We ran rev-vdW-DF2 on the band of the Si-N stretch of NH2 bonded to Si (mixed with the motion of the slab's own bonds; one mode per cell) at the reacting site after the step N-HfCl2(NH2)* + NH3 → N-HfCl(NH2)2* + HCl (earlier: HfCl4 binds at N-H and loses Cl as HCl, then NH3 replaces the grafted group's Cl with NH2, releasing HCl) on β-Si3N4(0001) with 6.0 NH2 and 6.0 NH per nm² (1.5 nm² cell) (remark: not checked against measurements; the product may have lower forms; less sure, as it couples to atoms that were held) and found that its infrared intensity (per cell, field normal to the surface) is 23 km/mol.

When the reaction Ru(Me-amd)2(CO)2* → Ru(Me-amd)2(CO)* + CO* on Ru(10-15) precovered with 5.9 NH per nm² (1.69 nm² cell, Me-amd: N,N'-dimethylacetamidinate) is calculated with harmonic transition-state theory on optB88-vdW//rev-vdW-DF2 (remark: the same calculation in rev-vdW-DF2 missed its lab check on clean surfaces' barriers; the layer rearranges into a higher form than its reference, and a lower one may exist; the search may have missed a lower arrangement of the layer; may be too fast, as any rise to the separated fragments isn't counted), the log10 of the forward rate constant in s⁻¹ (200 °C) is 9.1, the log10 of the forward rate constant in s⁻¹ (300 °C) is 9.7 and the log10 of the forward rate constant in s⁻¹ (400 °C) is 10.2.

When the gas-phase reaction MoH2Cp2 + Si(NH2)(OSiH3)3 → MoH(NHSi(OSiH3)3)Cp2 + H2 (second reactant: a molecular model of an amino group on oxide; surface modeled: silicon oxynitride) is calculated with PW6B95-D3(BJ)//ωB97X-D3(BJ) (remark: not checked against measurements), the activation enthalpy at 298 K (from separated reactants, singlet path) is 222.7 kJ/mol.

We ran r²SCAN on C on As's site next to a vacancy of B in cubic BAs [F-43m] (charge -1, C3v symmetry, local vibrational mode: the 4th highest of 5, in a phonon gap) (remark: the ground state's spin is unsure; another spin is lower in r2SCAN) and found that its share of the mode's kinetic energy (on the defect's C) is 0.61, its share of the mode's kinetic energy (on a B 1.63 Å from the defect's C, the highest in share of 3 such) is 0.10, its share of the mode's kinetic energy (on a B 1.63 Å from the defect's C, the 2nd highest in share of 3 such) is 0.08, its share of the mode's kinetic energy (on a B 1.63 Å from the defect's C, the 3rd highest in share of 3 such) is 0.08 and its angle of the motion from a ⟨111⟩ direction (for the defect's C) is 9 degrees.

We ran PBEsol on HSE06 geometries on As on Si's site next to Be on Si's site in 4H-SiC [P63mc] (4H polytype, charge 0, spin 1/2, on the hexagonal site of Si and the quasi-cubic site of Si, about C1 symmetry) and found that its net spin on all the As atoms is 0.00 electrons, its net spin on all the Be atoms is 0.05 electrons, its net spin on all the C atoms is 0.87 electrons and its net spin on all the Si atoms is 0.07 electrons.

When Mo on Si's site in diamond cubic Si [Fd-3m] (charge -1, 1 unpaired electron, no free-carrier scattering) is calculated with HSE06 (partly with r2SCAN force constants) + T-matrix and Boltzmann transport (remark: the same calculation in r2SCAN missed its lab check on dopants that give free carriers; leaves out scattering by the defect's spin or reorientation; from a small supercell, whose images affect the defect strongly; the force constants are rough), the lattice thermal conductivity at 300 K (1e17 defects/cm³) is 173 W/(m K), the lattice thermal conductivity at 300 K (1e18 defects/cm³) is 167 W/(m K), the lattice thermal conductivity at 300 K (1e19 defects/cm³) is 138 W/(m K) and the lattice thermal conductivity at 300 K (1e20 defects/cm³) is 76.6 W/(m K).

When an O atom (bonded to 3 In and 1 Zn; 4.00 Å from the defect) at an O vacancy holding one H (charge -1; as H on metal; the missing O was bonded to 4 In; nearest metals In at 1.8 Å, In at 1.9 Å, In at 2.1 Å, In at 2.8 Å and Ga at 3.7 Å) in amorphous In-Ga-Zn oxide (In:Ga:Zn = 5:1:3) is calculated with r²SCAN (remark: not checked against measurements; a learned potential made the glass; it may ionize in a larger cell; metals trap two of the electrons, and in HSE06 such forms are almost never as stable as charge +1; without the cell's charged background, about 0.2 eV higher per unit of positive charge; with the core hole its sign may differ), the initial-state O 1s binding-energy shift (relative to its element's mean in the defect-free film) is -0.07 eV and the initial-state O 1s binding-energy shift (relative to the same atom without the defect) is -0.09 eV.

We ran LAK on r2SCAN geometries on an O atom (bonded to 1 In and 3 Zn at 1.90 to 2.21 Å) in amorphous In-Ga-Zn oxide (In:Ga:Zn = 1:3:6) (defect-free, quenched sample 8) (remark: such values missed their lab check; a learned potential made the glass) and found that its quadrupole coupling C_Q of ¹⁷O is -2.53 MHz.